Calculated properties

crystal, system, theory, remark, theoretical mean energy of the third-lowest minority-spin Be p level in the gap (above the valence band edge) [eV], theoretical bottom of the third-lowest minority-spin Be p level in the gap (above the valence band edge) [eV], theoretical top of the third-lowest minority-spin Be p level in the gap (above the valence band edge) [eV], filling of the third-lowest minority-spin Be p level in the gap [%], share on Be of the third-lowest minority-spin Be p level in the gap [%]
Be-substituted 3C-SiC (F-43m) at a doping level of 1.5×10²¹ atoms/cm³ (3.12% of C lattice positions), "periodic array of neutral dopants, at the undoped r2SCAN lattice, site symmetry -42m, no spin-orbit coupling", HSE06 on r2SCAN geometries, "not checked against measurements; another form is close in energy, and other methods may prefer it; the valence band edge is ill-defined", 2.19, 2.19, 2.19, 0.0, 26